DFT results

Na2GeTeO6 (space group P-31c) by r2SCAN -> mean onsite force constant of the sodium atoms 62 N/m, mean onsite force constant of the germanium atoms 448 N/m, mean onsite force constant of the tellurium atoms 750 N/m, mean onsite force constant of the oxygen atoms 251 N/m
Ni₃PtO₂(BO₃)₂ (space group C2/m, monoclinic) by r2SCAN+U -> mean onsite force constant of the nickel atoms 201 N/m, mean onsite force constant of the platinum atoms 744 N/m, mean onsite force constant of the boron atoms 596 N/m, mean onsite force constant of the oxygen atoms 327 N/m